{"compound": "gas-phase reaction RhF3 → RhF2 + F", "method": "ωB97M(2)//PBE0-D3(BJ)", "remark": "not checked against measurements", "bond dissociation enthalpy at 298 K [kJ/mol]": 247.5}
{"compound": "180° domain wall on the (11-20) plane in wurtzite AlN", "system": "the armchair inversion boundary, at +1% biaxial strain across the polar axis", "method": "HSE06 on r2SCAN+rVV10 geometries", "remark": "not checked against measurements", "wall energy [mJ/m²]": 274.7, "barrier for the whole wall to move one step [mJ/m²]": 271.8}
{"compound": "amorphous SiO2 with 4.1 OH/nm²", "system": "reaction [C4H9O3P]H* + Ru(EtCp)(dmpd) → [C4H9O3P]Ru(EtCp)* + Hdmpd (Ru(EtCp)(dmpd) = (2,4-dimethylpentadienyl)(ethylcyclopentadienyl)ruthenium) at a full inhibitor layer of butylphosphonic acid (bound by BuPO3H2 + OH* → PC4H10O3* + H2O; 3.4 per nm²), less one molecule per cell,, 1.45 nm² cell, gas at 10 Pa", "method": "transition-state theory on HSE06-D3(BJ)//r2SCAN+rVV10", "remark": "not checked against measurements; from a constrained structure, not a true saddle; one patch of a glass that a learned potential made; the slab has a lower form; with estimated vibrations", "log10 of the net rate per site in s⁻¹, ignoring competing reactions (150 °C)": -3.9, "log10 of the net rate per site in s⁻¹, ignoring competing reactions (250 °C)": -3.4, "log10 of the net rate per site in s⁻¹, ignoring competing reactions (350 °C)": -3.1}
{"compound": "clean W(110)", "system": "reaction SiMe2Cl2 → SiC2H6* + Cl* + Cl* (in which further bonds part too; SiMe2Cl2 = dichlorodimethylsilane), 1.13 nm² cell, gas at 10 Pa", "method": "transition-state theory on r2SCAN+rVV10", "remark": "this method missed its lab check on sticking probabilities; other bonds change too", "log10 of the net rate per site in s⁻¹, ignoring competing reactions (150 °C)": 4.1, "log10 of the net rate per site in s⁻¹, ignoring competing reactions (250 °C)": 3.5, "log10 of the net rate per site in s⁻¹, ignoring competing reactions (350 °C)": 3.0, "log10 of the net rate per site in s⁻¹, ignoring competing reactions (450 °C)": 2.6}
{"compound": "electron-impact fragmentation of BFI gas into the cation BF⁺ and the atomic anion I⁻", "method": "PBE0-D3(BJ)//ωB97X-D3(BJ)", "remark": "not checked against measurements", "thermochemical threshold energy at 0 K [eV]": 9.49}
{"compound": "outward diffusion of O at the Cu(110) surface", "system": "1.8 O atoms/nm², from its most stable site up to 2.15 Å deep to that on the surface", "method": "rev-vdW-DF2 + harmonic transition-state theory", "log10 of the rate constant in s⁻¹ (200 °C)": 8.8, "log10 of the rate constant in s⁻¹ (300 °C)": 9.5, "log10 of the rate constant in s⁻¹ (400 °C)": 10.0}
{"compound": "Al(N(CH3)2)2F adsorbed on the Al-terminated γ-TiAl(110) surface", "method": "rev-vdW-DF2", "zero-point energy change on adsorption [eV]": 0.04, "net Bader charge on the adsorbate [e]": -1.30, "work function change on adsorption (one adsorbate per 1.37 nm²) [eV]": -0.70, "highest harmonic wavenumber of the adsorbate [cm-1]": 3032}
{"compound": "substrate-free HfO2 film with a thickness of 5 cation layers, cut parallel to the (111) plane of the polar Pca21 crystal", "system": "polar axis c, at +1.5% biaxial strain, bare", "method": "r2SCAN on r2SCAN+rVV10 geometries", "remark": "not checked against measurements; includes the effect of the field from its faces' net charge", "excess energy per surface area (mean of both faces, relative to the equally strained crystal) [J/m²]": 1.538, "energy relative to the bulk monoclinic (P21/c) phase without strain [meV per cation]": 518.2}
{"compound": "Ge-terminated Si(001)-(2×1), clean apart from the reaction site, with Ge as the top atomic layer", "system": "reaction SiH2Cl* → SiH2* + Cl* (decomposition of an adsorbed fragment; the group's Cl moves to a surface Ge atom that is three or more bonds from its site, and its Si atom bonds to a surface Ge atom that is two bonds from its site) at the two atoms of one dimer (Ge-SiH2Cl and Ge-Cl), 2.36 nm² cell", "method": "r2SCAN+rVV10", "remark": "a state with two lone dangling bonds may have a lower, spin-polarized form", "length of the new Cl-Ge bond in the product [Å]": 2.19, "length of the new Si-Ge bond in the product [Å]": 2.44}
{"compound": "P-substituted SiGe (F-43m, 3.12% P occupancy on the Ge site, 7.3×10²⁰ cm⁻³)", "system": "ordered alloy, periodic array of neutral dopants, at the undoped r2SCAN lattice, no spin-orbit coupling", "method": "TASK on r2SCAN geometries", "remark": "not checked against measurements", "band velocity relative to the undoped band's (corrected for the array's band folding, at the Fermi surface)": 0.95, "spectral weight kept by the unfolded band (at the Fermi surface) [%]": 88, "share of the band on P (at the Fermi surface) [%]": 5.6, "share of the band on the replaced atom before doping (at the Fermi surface) [%]": 1.6}
{"compound": "4H-SiC(0001) surface with each outermost Si atom capped by a single H", "system": "bis(cyclopentadienyl)ruthenium adsorbed, 0.98 nm² cell", "method": "transition-state theory on rev-vdW-DF2//r2SCAN+rVV10", "remark": "not checked against measurements; on the hexagonally stacked one of this polytype's two terraces", "log10 of the rate constant of molecular desorption in s⁻¹ (150 °C)": 12.8}
{"compound": "amorphous In-Ga-Zn oxide (In:Ga:Zn = 3:1:2)", "system": "O atom (bonded to 2 In and 2 Zn; 3.10 Å from the defect) at an O vacancy holding one H (charge +1; as H on metal; the missing O was bonded to 2 In and 2 Zn; nearest metals Zn at 1.9 Å, In at 2.1 Å, In at 2.9 Å, Zn at 3.1 Å and Ga at 3.1 Å)", "method": "r²SCAN", "remark": "such values missed their lab check; a learned potential made the glass; the sign means little, as η is near 1", "quadrupole coupling C_Q of ¹⁷O [MHz]": -0.73, "field-gradient asymmetry η": 0.94}
{"compound": "gas-phase reaction YCl3(NCMe) → YCl3 + MeCN", "system": "NCMe: acetonitrile", "method": "ωB97M-V//PBE0-D3(BJ)", "remark": "not checked against measurements", "bond dissociation enthalpy at 298 K [kJ/mol]": 127.2, "Gibbs energy of reaction at 298 K and 1 bar [kJ/mol]": 91, "Gibbs energy of reaction at 500 K and 1 bar [kJ/mol]": 63, "Gibbs energy of reaction at 700 K and 1 bar [kJ/mol]": 36}
{"compound": "gas-phase reaction SeH(NEt2) → Se + HNEt2", "method": "PBE0-D3(BJ)", "magnitude of the transition state's imaginary frequency [cm-1]": 1484, "Se-H distance in the transition state (breaking bond) [Å]": 1.567, "Se-N distance in the transition state (breaking bond) [Å]": 1.994, "N-H distance in the transition state (forming bond) [Å]": 1.439}
{"compound": "amorphous TiO2 with 4.1 OH/nm²", "system": "H2O adsorbed on a full inhibitor layer of acetic acid (bound by AcOH + OH* → C2H3O2* + H2O; 4.1 per nm²), 1.46 nm² cell", "method": "r2SCAN+rVV10", "remark": "includes a rearrangement of the surface; one patch of a glass that a learned potential made", "shortest distance from the molecule's O to the surface's Ti [Å]": 2.22, "shortest distance from the molecule's H to the surface's O [Å]": 1.39, "elongation of the molecule's most stretched O-H bond on adsorption [%]": 13, "net Bader charge of the adsorbed molecule [e]": 0.01}
{"compound": "non-crystalline In–Ga–Zn oxide with [In]:[Ga]:[Zn] = 4:1:1", "system": "Ga atom (bonded to 4 O; 2.24 Å from the defect) at interstitial H (charge -1; as H on metal; nearest metals Zn at 1.7 Å, In at 2.1 Å, Ga at 2.2 Å, In at 3.2 Å and In at 3.7 Å)", "method": "LAK on r2SCAN geometries", "remark": "such values missed their lab check; a learned potential made the glass; usually not the lowest form at this charge; includes a lasting rearrangement of the glass", "quadrupole coupling C_Q of ⁷¹Ga [MHz]": -18.7}